Calculated properties

## PbSi2C3 (P63mc)
PBEsol results
unit-cell edge length a: 3.277 Å
unit cell dimension c: 16.39 Å

## rock-salt InN (Fm-3m)
rVV10 results
calculated band gap E_g: 0.00 eV
measured: InN (phase not stated): band gap = 0.7 eV (298 K, low doping, approximate)